Simulation summary

| formula | system | method | length of the new Ga-H bond in the product [Å] |
|---|---|---|---|
| α-cristobalite SiO₂(101) surface with 4.9 single silanol groups/nm² | reaction O-GaEt2* + H2 → O-GaHEt* + C2H6 (co-reactant's ligand exchange; following O-H* + GaEt3 → O-GaEt2* + C2H6; the grafted Ga is bonded to one O and one OH of the surface), 1.63 nm² supercell | r2SCAN+rVV10 | 1.56 |